First-principles data

Cd8S3Se5 (R3m, No. 160) by PBEsol => lowest ω_opt(Γ) (< 0 if imaginary) 17.46 cm-1, directionally averaged lattice thermal conductivity κ_L at room temperature 5.763 W/mK, κ_lat ⊥ c at room temperature 5.861 W/mK, c-axis lattice thermal conductivity at room temperature 5.568 W/mK, κ_l,avg (300 K, no isotope scattering) 5.896 W/mK
BaSrZn2Si2 (P-3m1, No. 164) by SG4 => lowest ω_opt(Γ) (< 0 if imaginary) 78.83 cm-1
AlCl2I (C2/m), on the lattice of GaCl2I by MACE-MPA-0+D3(BJ) (machine-learned potential) => lowest ω_opt(Γ) (< 0 if imaginary) 40.53 cm-1
WAl (P4/mmm, No. 123), lattice fixed to that of TiAl by HSEsol => lowest ω_opt(Γ) (< 0 if imaginary) 196.6 cm-1
PbO (P63/mmc) by optB88-vdW (remark: doubtful: the result may have an error that comes from the set-up or the analysis) => lowest ω_opt(Γ) (< 0 if imaginary) -235.1 cm-1
CuVO3 (Cmcm) by PBEsol => lowest ω_opt(Γ) (< 0 if imaginary) -102.9 cm-1
Sr3Ag2Mg2P4 (P-3m1, No. 164), (10-10) in-plane biaxial strain of +2% by PET-OMAD-S (machine-learned potential) => lowest ω_opt(Γ) (< 0 if imaginary) 51.58 cm-1
Na2SbInTe4 (P2/m, No. 10) by PBEsol => lowest ω_opt(Γ) (< 0 if imaginary) 33.61 cm-1